BaHfW2O6 [Amm2] by r2SCAN => magnetic moment per atom 0.0 Bohr magnetons per atom
HfVO3 [R-3] by r2SCAN+U => magnetic moment per atom 0.0 Bohr magnetons per atom
OsTaO6 [Fm-3m] by r2SCAN => magnetic moment per atom 0.0 Bohr magnetons per atom
Al16Ti7MoO40 [Pmm2] by HSE06 (remark: the magnetic order is undecided) => magnetic moment per atom 0.0 Bohr magnetons per atom